First-principles data

[PBEsol] low-cristobalite SiO₂(101) (single-silanol coverage: 4.9 nm⁻²), band of the rock of CH3 bonded to Si (the 3rd highest in wavenumber of 3 such; one mode per cell) at the reacting site before the step O-SiMe3* + MgCp2 → O-Mg(C5H5)* + Si(C5H5)Me3 (earlier: SiMe3(NMe2) binds at O-H and loses NMe2 as HNMe2), simulation cell of 1.6 nm² (remark: not checked against measurements; less sure, as it couples to atoms that were held; rough, from few k-points): integrated IR absorption intensity per cell, summed over both in-plane polarisations = 1.4 km/mol
[LAK on r²SCAN geometries] a-InGaZnO (In:Ga:Zn = 2:3:1), O atom (bonded to 1 In and 2 Ga; 3.81 Å from the defect) at an O vacancy holding one H (charge +1; as H on metal; the missing O was bonded to 1 In and 2 Ga; nearest metals Ga at 1.6 Å, In at 2.5 Å, Ga at 2.8 Å, Ga at 2.8 Å and In at 3.2 Å) (remark: such values missed their lab check; a learned potential made the glass; includes a lasting rearrangement of the glass): electric quadrupole coupling constant C_Q of the O-17 nucleus = 5.25 MHz
[r2SCAN] cubic Al₃Sc (Pm3̄m), L12 phase, under P = 8 GPa, tensile loading along [100], remaining stress components relaxed, stress and strain referred to the hydrostatically compressed state (remark: past the first instability in r2SCAN): true stress at 32.5% elongation = 26.7 GPa, true stress at 35% elongation = 26.5 GPa, true stress at 37.5% elongation = 26.4 GPa, true stress at 40% elongation = 26.4 GPa, true stress at 42.5% elongation = 26.4 GPa, true stress at 45% elongation = 26.4 GPa
[r²SCAN on HSE06 geometries] wurtzite AlN (P63mc), Au on Al's site, charge -1, spin 1/2, about C3v symmetry, nucleus: N with 4 Al at 1.88 to 1.91 Å, 4.78 Å from the atom with the most spin, mean of 3 alike (remark: in a test radical the isotropic part was over 25% off the all-electron value): ¹⁴N Fermi contact hyperfine constant = 2.87 MHz, nitrogen-14 anisotropic hyperfine parameter (A∥ − a)/2 = 0.90 MHz
[r²SCAN+rVV10] otherwise clean Ge(001)-2×1, reaction SiH2CH3* → SiH(CH3)* + H* (decomposition of an adsorbed fragment; the group's H moves to a surface Ge atom that is two bonds from its site, and its Si atom bonds to a surface Ge atom that is two bonds from its site) at the two atoms of one dimer (Ge-SiH2CH3 and Ge-H), 2.56 nm² cell (remark: this method missed its lab check on barriers; may be too high, as neighbouring dimers tilt alike at a saddle): activation barrier = 0.90 eV, activation energy for the back reaction = 0.80 eV
[LC-ωPBE-D3(BJ)/SMD//B3LYP-D4] Ge–O bond cleavage of the Ge(GeH₃)₃–OGeH₃ cluster (native GeOx model) by H₃PO₄ in water, plus 3 explicit H2O, etchant conc. 1 M, proceeding associatively (remark: this method missed its lab check): reactant-complex free energy at 25 °C, referenced to the free reactants = 3.6 kJ mol⁻¹, relative Gibbs energy of TS1 (Ge-O formation, 25 °C, separated reactants taken as zero) = 52.8 kJ mol⁻¹, G(adduct intermediate) − G(separated reactants) at 25 °C = 20.4 kJ mol⁻¹, Gibbs free energy of the product complex relative to the separated reactants at 25 °C = -6.8 kJ mol⁻¹
[LAK ΔSCF on r²SCAN geometries] indium zinc oxide (amorphous, 1 In per 1 Zn), Zn atom (neighbours O at 1.90, 1.94, 2.03 and 2.18 Å; nearest metal In at 2.77 Å; 2.93 Å from the defect) at interstitial H (charge +1; as a hydroxyl; nearest metals Zn at 2.5 Å, Zn at 2.5 Å, Zn at 2.5 Å, In at 2.7 Å and In at 2.8 Å) (remark: not checked against measurements; a learned potential made the glass; includes a lasting rearrangement of the glass; without the cell's charged background, about 0.2 eV higher per unit of positive charge): ΔEB(Zn 2p) with respect to the pristine-film Zn average = 0.86 eV
[optB88-vdW//rev-vdW-DF2] bond scission in SiF₂I* yielding SiFI* + F* on Si-terminated HfSi(210) (axes chosen so that b < c < a) (remark: not checked against measurements): reaction energy with each species adsorbed separately = 0.04 eV
[r²SCAN molecular dynamics] β-Si₃N₄(0001) with 6.0 F per nm² and 6.0 NH per nm², one impact of a neutral 25 eV Ar atom, normal incidence, aimed 0.1 Å from the highest Si atom, on a line passing 0.93 Å from an F 1.1 Å above the top and 0.10 Å from an Si 0.1 Å below the top, slab at 0 K, depths below the host's highest atom, negative above it (remark: one trajectory, not a mean): distance from the projectile to the nearest atom at 1.2 fs = 3.22 Å, distance from the projectile to the nearest atom at 7.1 fs = 2.61 Å, distance from the projectile to the nearest atom at 13.1 fs = 2.04 Å, distance from the projectile to the nearest atom at 19.5 fs = 1.68 Å, distance from the projectile to the nearest atom at 21 fs = 1.68 Å, distance from the projectile to the nearest atom at 28.2 fs = 1.94 Å
[HSE06] monoclinic Ga₂O₃, Os atom occupying a Ga lattice site, on Ga bonded to 6 O at 2.00 Å on average, magnetization 2 μB per cell at charge +1 and 1 μB per cell at charge 0 (remark: such values missed their lab check): Franck–Condon shift dFC in charge state +1, from the geometry of charge state 0 = 0.81 eV, Huang–Rhys factor on the q = +1 potential energy surface, starting from the q = 0 structure = 14, 1D effective phonon energy ħΩ, charge +1, +1/0 CCD = 53 meV, Franck–Condon shift dFC in charge state 0, from the geometry of charge state +1 = 0.80 eV, Huang–Rhys factor on the q = 0 potential energy surface, starting from the q = +1 structure = 13, 1D effective phonon energy ħΩ, charge 0, +1/0 CCD = 51 meV
[r2SCAN] amorphous In-Ga-Zn oxide (In:Ga:Zn = 1:3:2), Ga atom (neighbours O at 1.81, 1.86, 1.87 and 1.90 Å; nearest metal Ga at 3.09 Å), defect-free, quenched sample 6 (remark: not checked against measurements; a learned potential made the glass): Ga 1s binding energy shift without final-state effects, relative to the Ga average in the defect-free film = -0.08 eV
[LAK with a full core hole on r²SCAN geometries] amorphous InGaZnO4 of low density (5.24 g/cm³), O atom (neighbours Ga at 1.83 Å (which has 4 O), Zn at 1.90 Å (3 O), In at 2.08 Å (6 O); 2.93 Å from the defect) at an O vacancy (charge 0; the missing O was bonded to 2 Ga and 2 Zn; nearest metals Ga at 1.5 Å, Ga at 1.6 Å, Zn at 2.5 Å, Zn at 3.3 Å and Zn at 3.6 Å), 1 eV broadening, energy scale calibrated to ZnO's measured peak (remark: such values missed their lab check; a learned potential made the glass): rising-edge energy at 0.25 Mb in the O K-edge absorption spectrum = 531.71 eV, intensity-weighted mean energy of the O K-edge absorption (528–548 eV) = 538.60 eV, photon energy of the 1st of 2 absorption maxima at the oxygen K edge = 534.2 eV, photon energy of O K-edge absorption peak 2 of 2 = 538.0 eV
[ωB97M-V//ωB97X-D3(BJ)] gas-phase protolysis TiCpCl3 + N2H4 → Ti(NH2NH)Cl3 + CpH (remark: this method missed its lab check on activation energies): ΔH‡ (298 K, singlet path, vs. separated reactants) = 95.2 kJ mol⁻¹
[rev-vdW-DF2] the reaction RhH(PF3)4* → Rh(PF3)4* + H* on Rh(111) precovered with 7.6 O per nm², 1.57 nm² cell (remark: this method missed its lab check on clean surfaces' barriers; an adsorbed state may be short-lived; it may split as it lands; the layer has a lower arrangement that the search missed; the search may have missed a lower arrangement of the layer): ETS − EIS, with the adsorbed reactant as initial state = 0.93 eV
[HSE06-D3(BJ)//r²SCAN+rVV10] bare GaN(10-10), reaction TiCl4 → TiCl3* + Cl* (dissociative adsorption), simulation cell of area 0.99 nm² (remark: other bonds change too; the saddle covers only a later part of the step): computed band gap of the thin slab at the transition state (surface states included) = 2.14 eV
[ωB97M-V/SMD//B3LYP-D4] the transition state in the aqueous cleavage of the Ge-Si bond of Ge(SiH3)(OH)2-SiH3 (a cluster model of SiGe) by HF, no further explicit waters, etchant at 1 mol/L, direct path with no adduct; at this point: Ge-F forms, Ge-Si breaks and H transfer: Wiberg bond index (WBI) for the Ge-Si bond to the departing group = 0.36, intrinsic atomic orbital (IAO) charge on the Ge center = 1.13 e, charge of the departing Si atom in the intrinsic atomic orbital basis = 0.51 e, Wiberg index of the developing Ge···F bond = 0.14
[LAK on r²SCAN geometries] amorphous form of In₂O₃, O atom (bonded to 4 In at 2.08 to 2.58 Å), undefected host, quenched structure no. 5 (remark: such values missed their lab check; a learned potential made the glass): electric quadrupole coupling constant C_Q of the O-17 nucleus = 4.26 MHz
[B3LYP-D4/C-PCM] the fourth transition state in the aqueous cleavage of the Si-O bond of SiF3-OSi(OH)3 (a cluster model of SiO2) by F⁻, 4 further explicit waters, etchant at 1 mol/L, associative path; at this point: H transfer: r(Si–O_leaving) = 1.880 Å, magnitude of the imaginary vibrational frequency = 576 cm^-1
[PBEsol] Si(110) surface with all other sites capped by H, band of the bend of SiH bonded to three Si (the lower in wavenumber of 2 such; 2 modes per cell) at the reacting site after the step Ge2H6(g) → GeH3* + GeH3* (at two bonded surface atoms (bare Ge and bare Ge)), simulation cell of 1.3 nm² (remark: not checked against measurements; the product may have lower forms; rough, from few k-points): integrated IR absorption intensity per cell, summed over both in-plane polarisations = 470 km/mol
[r²SCAN on HSE06 geometries] 3C-SiC (F-43m), Au on Si's site, 3C polytype, charge +2, spin 1/2, about C3v symmetry, nucleus: C with 3 Si at 1.88 to 1.91 Å and 1 Au at 2.09 Å, 3.45 Å from the atom with the most spin, mean of 3 alike: integrated spin magnetization in the atom's Voronoi volume = 0.066 electrons
[r²SCAN molecular dynamics] fluorinated α-Al₂O₃(11̄02) with 8.2 terminal F and 8.2 bridging F per nm², recoil ejection of AlF from the surface, one trajectory at 0 K in a 1.22 nm² cell, AlF recoiling as a unit along the outward normal with 15.79 eV, having 3 Al-O and 2 Al-F bonds to the surface and its Al 1.57 Å under the highest atom: atomic-sphere magnetic moment of the AlF group at t = 58.6 fs = 0.38 μB, atomic-sphere magnetic moment of the AlF group at t = 70.55 fs = 0.39 μB, atomic-sphere magnetic moment of the AlF group at t = 83.02 fs = 0.38 μB, atomic-sphere magnetic moment of the AlF group at t = 95.68 fs = 0.39 μB
[r²SCAN+rVV10] amorphous Si:H at 10 at.% H concentration (cell composition H₁₂Si₁₀₈), reaction Si-Si + H2S → Si-SH + H-Si of one molecule with one Si-Si bond, at one 2.36 Å bond picked as typical, with the attacked Si bonded to 4 Si, and the leaving Si to 4 Si at angles of 88°, 102° and 111° to the bond, before the molecule comes (remark: a learned potential made the glass): atoms-in-molecules (AIM) charge on the Si undergoing attack = 0.00 e, QTAIM charge of the leaving Si atom = 0.04 e
[r²SCAN+rVV10] bare (111)-oriented Cu₂O substrate, etch step Cl2(g) → 2 Cl (each on 1 Cu), with the surface's Cu-Cu formed, and Cu-Cu and Cu-Cu parted (Cl2 breaking its Cl-Cl bond), in-plane cell area of 1.24 nm² (remark: the surface is metastable, as it has a lower form; charges from the smooth valence density): net charge of the gas-derived atoms from Bader analysis of the adsorbed product state = -1.09 e
[PBEsol] single iron adatom at the B-type step edge, with its triangular microfacet, on palladium (111) (remark: the adatom is metastable, as it's lower once it enters or rearranges the surface): closest Pd contact distance at the base of the step = 2.39 Å, Bader partial charge at the base of the step = 0.64 e, unsigned Hirshfeld atomic spin moment at the foot of the step = 3.51 μB